DFT results

Within optB86b-vdW, orthorhombic In2AlIr3Ru3Zr3 (Imm2, No. 44) (remark: doubtful: it includes the strain energy of another functional's geometry) is found to have a mixing enthalpy with respect to F-43m ZrRuIrAl and F-43m ZrRuIrIn of 1.028 meV per atom.